DFT results

At the TASK level, an O vacancy with added NH near the interface of amorphous SiO2 on amorphous InGaZnO4 (1.2 Å into the amorphous InGaZnO4 from interface 2) (remark: one site in one model; one charge is only metastable; the glass itself may hold the carrier; the passivant doesn't stay bonded at the defect; the same calculation in HSE06 missed its lab check) shows an E(+2/0) − E$_V$, with E$_V$ of amorphous InGaZnO$_4$ of -0.08 eV.